{"compound": "monoclinic zirconium dioxide", "space_group": "P2₁/c, no. 14", "system": "N-Ga pair (NO–GaZr), charge +2, at a 3-fold site of O, C1 symmetry", "method": "PBEsol at r2SCAN's lattice", "average N–O bond length over 2 bonds to the defect N [Å]": 1.423}